Simulation summary

| crystal | space group | case | method | result |
|---|---|---|---|---|
| germanium disulfide | Fdd2, No. 43 | - | HSE06 | magnetic moment per atom 0.00 μ_B/atom |
| VNiSi | Pnma | (210) surface, slab: large | the study of adsorption in BEEF-vdW (on RPBE's structures) | BEEF-vdW ensemble uncertainty in the H adsorption energy 0.07 eV; BEEF-vdW ensemble uncertainty in the N adsorption energy 0.24 eV; BEEF-vdW error estimate for the adsorption energy of hydrogen relative to that of nitrogen 0.20 eV |